SrIrSi in Cmce was studied in DFT-r2SCAN, where its Im ε_inter at ħω = 0.5 eV equals 23, its Im ε_inter at ħω = 0.75 eV equals 34, its Im ε_inter at ħω = 1 eV equals 21, its Im ε_inter at ħω = 1.25 eV equals 14, its Im ε_inter at ħω = 1.5 eV equals 13 and its Im ε_inter at ħω = 2 eV equals 8.1.
Within DFT-r2SCAN, trigonal Ta3MoCr8 in P3m1 is found to have a C11 of 376 GPa, a C12 of 209 GPa, a C13 of 200 GPa, a C33 of 393 GPa, a C44 of 73.9 GPa and a C14 of 2.1 GPa.